Computed values

1. ScSe2 [No. 12]: r²SCAN calculated density 4.85 g/cc, E_hull (compound itself excluded from the hull) 98 meV per atom, atomization energy per atom 4.57 eV atom⁻¹
2. DyCoGa5 [No. 123]: r²SCAN calculated density 8.04 g/cc, E_hull (compound itself excluded from the hull) -4 meV per atom, density of states at the Fermi level 0.25 per eV per atom
3. Tl2O (dithallium oxide) [No. 166]: r2SCAN+rVV10 calculated density 10.40 g/cc, E_hull (compound itself excluded from the hull) -84 meV per atom, atomization energy per atom 3.20 eV atom⁻¹; vs experiment: density = 10.36 g/cm³ (rhombohedral), cohesive energy = 2.69 eV per atom (heats of formation)
4. monoclinic MoO2 [P21/c]: GGA-PBEsol calculated density 6.53 g/cc, E_hull (compound itself excluded from the hull) -50 meV per atom, density of states at the Fermi level 0.18 per eV per atom; vs experiment: density = 6470 kg/m³ (298 K)
5. Na2SnBrCl3 [No. 44]: r²SCAN calculated density 2.98 g/cc, E_hull (compound itself excluded from the hull) 42 meV per atom, atomization energy per atom 3.10 eV atom⁻¹
6. PbWSiN4 [P63]: r²SCAN calculated density 7.05 g/cc, E_hull (compound itself excluded from the hull) 133 meV per atom, atomization energy per atom 5.47 eV atom⁻¹
7. TlSbTeSe [R3m]: r²SCAN calculated density 6.98 g/cc, E_hull (compound itself excluded from the hull) 8 meV per atom, atomization energy per atom 2.67 eV atom⁻¹
8. In2Ga3O7 [No. 11]: r²SCAN calculated density 6.40 g/cc, E_hull (compound itself excluded from the hull) 84 meV per atom, atomization energy per atom 4.63 eV atom⁻¹
9. tetragonal silver indium disulfide: r2SCAN+rVV10 calculated density 4.91 g/cc, E_hull (compound itself excluded from the hull) -10 meV per atom, atomization energy per atom 3.55 eV atom⁻¹; vs experiment: density = 5 g/cm³ (chalcopyrite, low-temperature form)
10. Ta6O [No. 15]: r²SCAN calculated density 16.02 g/cc, E_hull (compound itself excluded from the hull) 37 meV per atom, atomization energy per atom 7.82 eV atom⁻¹, density of states at the Fermi level 0.57 per eV per atom
11. LiRu7Rh4 [No. 156]: GGA-PBEsol calculated density 11.65 g/cc, E_hull (compound itself excluded from the hull) 31 meV per atom, density of states at the Fermi level 0.90 per eV per atom
12. CuCd2AlTe4 [No. 82]: r2SCAN+rVV10 calculated density 5.61 g/cc, E_hull (compound itself excluded from the hull) 3 meV per atom, atomization energy per atom 3.02 eV atom⁻¹
13. Rb6CaF8 [No. 225]: r²SCAN calculated density 3.40 g/cc, E_hull (compound itself excluded from the hull) 16 meV per atom, atomization energy per atom 4.04 eV atom⁻¹
14. Mg4VO5 [No. 166]: r2SCAN+U calculated density 4.01 g/cc, E_hull (compound itself excluded from the hull) 0 meV per atom
15. ScGaNb2O8 [No. 3]: r²SCAN calculated density 5.33 g/cc, E_hull (compound itself excluded from the hull) 11 meV per atom, atomization energy per atom 6.49 eV atom⁻¹
16. HfTa6O12 [No. 44]: r²SCAN calculated density 10.47 g/cc, E_hull (compound itself excluded from the hull) 42 meV per atom, atomization energy per atom 7.49 eV atom⁻¹, density of states at the Fermi level 0.22 per eV per atom
17. LiScSi [No. 62]: r²SCAN calculated density 2.62 g/cc, E_hull (compound itself excluded from the hull) 11 meV per atom, atomization energy per atom 4.02 eV atom⁻¹, density of states at the Fermi level 0.15 per eV per atom
18. MgNbCoB6 [No. 51]: GGA-PBEsol calculated density 5.11 g/cc, E_hull (compound itself excluded from the hull) 45 meV per atom, density of states at the Fermi level 0.30 per eV per atom
19. Sc2SiS [No. 166]: r²SCAN calculated density 3.24 g/cc, E_hull (compound itself excluded from the hull) 81 meV per atom, atomization energy per atom 5.34 eV atom⁻¹, density of states at the Fermi level 0.24 per eV per atom
20. AgThNSe [No. 129]: r²SCAN calculated density 8.99 g/cc, E_hull (compound itself excluded from the hull) -21 meV per atom, atomization energy per atom 5.48 eV atom⁻¹
21. CuPt3O6 [Cmmm]: r2SCAN+U calculated density 11.06 g/cc, E_hull (compound itself excluded from the hull) -12 meV per atom, density of states at the Fermi level 0.16 per eV per atom
22. Na2HgCl4 [Pbam], no spin: r2SCAN+rVV10 calculated density 3.94 g/cc, atomization energy per atom 2.75 eV atom⁻¹
23. Ti7NbN8SBr7 [No. 99]: r²SCAN calculated density 3.62 g/cc, E_hull (compound itself excluded from the hull) 60 meV per atom, atomization energy per atom 5.23 eV atom⁻¹
24. Ga4Ge [No. 166], NSP calculation: r2SCAN+rVV10 calculated density 6.53 g/cc, atomization energy per atom 3.03 eV atom⁻¹, density of states at the Fermi level 0.394 per eV per atom